First-principles data

chromium telluride CrTe<sub>2</sub> in Pnnm, under biaxial strain of -0.5% in the (001) plane
functional: OFR2
remark: not the ground state
N(E) within ~0.2 eV of E<sub>F</sub>: 0.482 states/eV per atom
largest on-site spin moment: 2.543 Bohr magnetons

hafnium ruthenium nitride HfRu<sub>3</sub>N<sub>4</sub> in C2/m
functional: vdW-DF-cx
N(E) within ~0.2 eV of E<sub>F</sub>: 0.641 states/eV per atom

F<sub>3</sub>OPt in C2/m, lattice fixed to that of NiOF<sub>3</sub>
functional: MS1
N(E) within ~0.2 eV of E<sub>F</sub>: 1.194 states/eV per atom

Rh-Ag compound Rh<sub>7</sub>Ag in Fm-3m, +2.4% biaxial (001) strain at constant perpendicular cell length
functional: DFT (PBEsol)
N(E) within ~0.2 eV of E<sub>F</sub>: 1.680 states/eV per atom
E<sub>strain</sub>: 27.39 meV atom⁻¹
half-trace of the in-plane stress tensor (compression negative): 12.23 GPa

gallium antimonide GaSb in P2/m, lattice fixed to that of GaBi
functional: hybrid DFT (HSE06)
N(E) within ~0.2 eV of E<sub>F</sub>: 0.422 states/eV per atom
average band velocity magnitude at E<sub>F</sub>: 11.31 10⁵ m/s

Ag3Sn in Imm2
functional: optB88-vdW
N(E) within ~0.2 eV of E<sub>F</sub>: 0.296 states/eV per atom
average band velocity magnitude at E<sub>F</sub>: 10.14 10⁵ m/s
ΔE (vs. Pmmn phase): 44.05 meV atom⁻¹

Cs3OsS4 in I4/mmm
functional: LAK
N(E) within ~0.2 eV of E<sub>F</sub>: 0.578 states/eV per atom
spin polarization ratio near the Fermi energy: 72.59 %
largest on-site spin moment: 1.148 Bohr magnetons

Hf2FeSi in Pmmn
functional: DFT (r2SCAN)
N(E) within ~0.2 eV of E<sub>F</sub>: 0.759 states/eV per atom
spin polarization ratio near the Fermi energy: -22.72 %
largest on-site spin moment: 1.891 Bohr magnetons
ΔE (vs. Cmcm phase): 22.83 meV atom⁻¹